Q: What does DFT (r2SCAN) give for CoIr [I4<sub>1</sub>/amd]?
A: The avg. Bader charge (Co) is 0.41 e and the avg. Bader charge (Ir) is -0.41 e.

Q: What does DFT (r2SCAN) give for Sr<sub>2</sub>Ca<sub>5</sub>Al<sub>2</sub> [Cmce]?
A: The avg. Bader charge (Sr) is 0.23 e, the avg. Bader charge (Ca) is 0.94 e and the avg. Bader charge (Al) is -2.58 e.

Task: estimate the DFT (r2SCAN) result for Zn<sub>3</sub>GaAl<sub>3</sub> [P6<sub>3</sub>/m].
Answer: avg. Bader charge (Zn) -0.26 e, avg. Bader charge (Ga) -0.66 e and avg. Bader charge (Al) 0.48 e

Q: What does r²SCAN+rVV10 give for Sr<sub>3</sub>SnAs<sub>4</sub> [Pnma]?
A: The avg. Bader charge (Sr) is 1.43 e, the avg. Bader charge (Sn) is 0.60 e and the avg. Bader charge (As) is -1.23 e.

Task: estimate the DFT (r2SCAN) result for ErPtAl [Pnma].
Answer: avg. Bader charge (Er) 1.62 e, avg. Bader charge (Pt) -3.17 e and avg. Bader charge (Al) 1.55 e

Q: What does DFT (r2SCAN) give for MnPtAuZn [P4mm]?
A: The avg. Bader charge (Mn) is 0.94 e, the avg. Bader charge (Pt) is -0.88 e, the avg. Bader charge (Au) is -0.65 e and the avg. Bader charge (Zn) is 0.59 e.

Q: What does DFT (r2SCAN) give for SrCa<sub>2</sub>Mg<sub>9</sub> [R-3m]?
A: The avg. Bader charge (Sr) is 1.28 e, the avg. Bader charge (Ca) is 1.27 e and the avg. Bader charge (Mg) is -0.40 e.

Task: estimate the DFT (r2SCAN) result for BaGaSn [P63/mmc].
Answer: avg. Bader charge (Ba) 1.22 e, avg. Bader charge (Ga) -0.44 e and avg. Bader charge (Sn) -0.78 e

Q: What does DFT (r2SCAN) give for La3Pt2Cu2Si4 [Immm]?
A: The avg. Bader charge (La) is 1.53 e, the avg. Bader charge (Pt) is -1.26 e, the avg. Bader charge (Cu) is -0.59 e and the avg. Bader charge (Si) is -0.22 e.

Q: What does DFT (r2SCAN) give for CaO2 [C2/c]?
A: The avg. Bader charge (Ca) is 1.59 e and the avg. Bader charge (O) is -0.80 e.

Task: estimate the DFT (r2SCAN) result for Nb<sub>5</sub>B<sub>2</sub>S<sub>2</sub> [Cmce].
Answer: avg. Bader charge (Nb) 1.07 e, avg. Bader charge (B) -1.31 e and avg. Bader charge (S) -1.37 e

Q: What does DFT (r2SCAN) give for Y8FeGa2 [C2/m]?
A: The avg. Bader charge (Y) is 1.00 e, the avg. Bader charge (Fe) is -2.84 e and the avg. Bader charge (Ga) is -2.51 e.

Q: What does r²SCAN+rVV10 give for Rb<sub>3</sub>SrCe<sub>2</sub>S<sub>6</sub> [C2/m]?
A: The avg. Bader charge (Rb) is 0.80 e, the avg. Bader charge (Sr) is 1.52 e, the avg. Bader charge (Ce) is 1.96 e and the avg. Bader charge (S) is -1.31 e.

Q: What does r²SCAN+rVV10 give for NaInThCl<sub>6</sub> [P-31c]?
A: The avg. Bader charge (Na) is 0.88 e, the avg. Bader charge (In) is 0.85 e, the avg. Bader charge (Th) is 2.62 e and the avg. Bader charge (Cl) is -0.73 e.

Q: What does r²SCAN+rVV10 give for KLiSeCl<sub>6</sub> [P312]?
A: The avg. Bader charge (K) is 0.87 e, the avg. Bader charge (Li) is 0.91 e, the avg. Bader charge (Se) is 1.31 e and the avg. Bader charge (Cl) is -0.52 e.

Q: What does r²SCAN+rVV10 give for Y<sub>4</sub>SnTe<sub>2</sub>S [Imma]?
A: The avg. Bader charge (Y) is 1.68 e, the avg. Bader charge (Sn) is -2.04 e, the avg. Bader charge (Te) is -1.48 e and the avg. Bader charge (S) is -1.71 e.

Task: estimate the DFT (r2SCAN) result for Y<sub>2</sub>Rh<sub>2</sub>Cu [C2/c].
Answer: avg. Bader charge (Y) 1.62 e, avg. Bader charge (Rh) -1.38 e and avg. Bader charge (Cu) -0.47 e

Q: What does r²SCAN+rVV10 give for Rb<sub>3</sub>Tb<sub>3</sub>NpS<sub>8</sub> [R-3m]?
A: The avg. Bader charge (Rb) is 0.82 e, the avg. Bader charge (Tb) is 1.96 e, the avg. Bader charge (Np) is 2.05 e and the avg. Bader charge (S) is -1.30 e.

Q: What does r²SCAN+rVV10 give for Zr<sub>3</sub>Bi<sub>2</sub> [Pnma]?
A: The avg. Bader charge (Zr) is 1.00 e and the avg. Bader charge (Bi) is -1.51 e.

Q: What does r²SCAN+U+rVV10 give for Cs<sub>6</sub>Co<sub>3</sub>Br<sub>14</sub> [P1]?
A: The avg. Bader charge (Cs) is 0.85 e, the avg. Bader charge (Co) is 1.09 e and the avg. Bader charge (Br) is -0.60 e.

Task: estimate the DFT (r2SCAN) result for NdHg<sub>2</sub> [P6/mmm].
Answer: avg. Bader charge (Nd) 1.49 e and avg. Bader charge (Hg) -0.74 e

Task: estimate the DFT (r2SCAN) result for Ca<sub>3</sub>Cu<sub>2</sub>Al<sub>2</sub> [Pbcm].
Answer: avg. Bader charge (Ca) 1.31 e, avg. Bader charge (Cu) -1.55 e and avg. Bader charge (Al) -0.41 e

Task: estimate the r²SCAN+U result for Ra<sub>3</sub>MnSn<sub>2</sub>O<sub>9</sub> [P-3m1].
Answer: avg. Bader charge (Ra) 1.61 e, avg. Bader charge (Mn) 2.00 e, avg. Bader charge (Sn) 2.54 e and avg. Bader charge (O) -1.32 e

Task: estimate the DFT (r2SCAN) result for Ti<sub>2</sub>CdC [P6<sub>3</sub>/mmc].
Answer: avg. Bader charge (Ti) 1.45 e, avg. Bader charge (Cd) -0.78 e and avg. Bader charge (C) -2.13 e

Task: estimate the DFT (r2SCAN) result for Tb<sub>2</sub>Co<sub>7</sub>B<sub>3</sub> [P6/mmm].
Answer: avg. Bader charge (Tb) 1.50 e, avg. Bader charge (Co) -0.22 e and avg. Bader charge (B) -0.49 e

Task: estimate the r²SCAN+rVV10 result for Bi<sub>4</sub>GeS<sub>7</sub> [P-3m1].
Answer: avg. Bader charge (Bi) 1.31 e, avg. Bader charge (Ge) 0.91 e and avg. Bader charge (S) -0.88 e

Q: What does DFT (r2SCAN) give for Zr<sub>2</sub>Cr<sub>3</sub>Si [Cmcm]?
A: The avg. Bader charge (Zr) is 1.14 e, the avg. Bader charge (Cr) is -0.27 e and the avg. Bader charge (Si) is -1.46 e.

Task: estimate the DFT (r2SCAN) result for Zr<sub>2</sub>NbC<sub>2</sub> [C2/m].
Answer: avg. Bader charge (Zr) 1.71 e, avg. Bader charge (Nb) 0.76 e and avg. Bader charge (C) -2.09 e

Task: estimate the r²SCAN+rVV10 result for scandium(III) bromide [R-3].
Answer: avg. Bader charge (Sc) 1.92 e and avg. Bader charge (Br) -0.64 e

Q: What does DFT (r2SCAN) give for TaMo [Pm-3m]?
A: The avg. Bader charge (Ta) is 0.56 e and the avg. Bader charge (Mo) is -0.56 e.

Q: What does r²SCAN+rVV10 give for Cs<sub>2</sub>CuNbS<sub>4</sub> [Fddd]?
A: The avg. Bader charge (Cs) is 0.83 e, the avg. Bader charge (Cu) is 0.48 e, the avg. Bader charge (Nb) is 1.85 e and the avg. Bader charge (S) is -0.99 e.

Q: What does DFT (r2SCAN) give for Mg<sub>3</sub>Pd<sub>6</sub>Zn [P2<sub>1</sub>/m]?
A: The avg. Bader charge (Mg) is 1.59 e, the avg. Bader charge (Pd) is -0.87 e and the avg. Bader charge (Zn) is 0.43 e.